DFT results

| compound | case | theory | remark | effective U of the defect [eV] |
|---|---|---|---|---|
| interstitial O in amorphous InGaZnO4 (cooled at 270 K/ps) | at a site where it rests at charge 0 as a peroxide ion, with O bonded to In at 2.15 Å, In at 2.21 Å, Zn at 2.36 Å, and O bonded to Zn at 1.99 Å, Zn at 2.12 Å | hybrid DFT (HSE06) | a learned potential made the glass; not checked against measurements, and a related check on crystals missed; a single hole may be bound too weakly; one site in one model; a lower form of another sort isn't counted | -1.05 |